First-principles data

With HSE06, we obtain for an oxygen divacancy (V_{O}–V_{O}) in α-quartz SiO2 in P3221 (charge -1, spin 1/2, about C2 symmetry, nucleus: O with 2 Si at 1.59 to 1.66 Å, 3.27 Å from the atom with the most spin, mean of 2 alike) a net p spin on the atom (in its PAW sphere) of 0.002 electrons.

Calculations on O-site C (C_{O}) in HfO2 in Pca21 (charge +3, spin 1/2, on the O site with 4 Hf at a mean 2.18 Å, about C1 symmetry, nucleus: O with 4 Hf at 2.11 to 2.33 Å, 2.71 Å from the atom with the most spin) with HSE06 (remark: the electron may be partly the host's own) yield a net p spin on the atom (in its PAW sphere) of 0.026 electrons.

With HSE06, we obtain for a Si self-interstitial (Si_{i}) in beta-Si3N4 (charge -1, spin 1/2, about Cs symmetry, nucleus: N with 3 Si at 1.74 to 1.76 Å, 3.07 Å from the atom with the most spin, mean of 2 alike) a net p spin on the atom (in its PAW sphere) of 0.009 electrons.